Simulation summary

Calculations on zirconium titanium nitride (ZrTiN2) (R-3m) with LDA yield a DOS within ~0.4 eV of EF of 0.382 states/eV per atom.
With PET-OMat-S (machine-learned potential), we obtain for Si substituting for Ga (next to 1 As and 3 P) in InGa2PAs2 (P3m1) (1 in 8) a ΔE_sub of 1.09 eV.
With PBEsol, we obtain for the (001) face of rutile-type iridium(IV) oxide (thickness t = 4.7 Å) a specific surface energy of 2.92 J m-2.
Calculations on the (11-20) face of NbAl intermetallic (P-6m2) (thickness t = 10.3 Å) with PBE (remark: doubtful) yield a DOS within ~0.2 eV of EF of 0.794 states/eV per atom.